{"formula": "SiOCH, modeled as methylated amorphous SiO2 with 2.8 Si-CH3 and 1.4 OH per nm²", "case": "reaction C2H3O2* + H2 → AcOH + H* at a full inhibitor layer of acetic acid (bound by AcOH + OH* → C2H3O2* + H2O; 0.7 per nm²), 1.45 nm² surface unit cell, gas-phase pressure of 10 Pa", "xc": "transition-state theory on rev-vdW-DF2//r2SCAN+rVV10", "remark": "r2SCAN+rVV10 missed its lab check on layers' densities and losses; one patch of a glass that a learned potential made; the slab may have a lower form", "log10 of the net turnover frequency in s⁻¹ at 150 °C, neglecting competing reactions": -14.9, "log10 of the net turnover frequency in s⁻¹ at 250 °C, neglecting competing reactions": -11.6, "log10 of the net turnover frequency in s⁻¹ at 350 °C, neglecting competing reactions": -9.4, "log10 of the net turnover frequency in s⁻¹ at 450 °C, neglecting competing reactions": -7.8}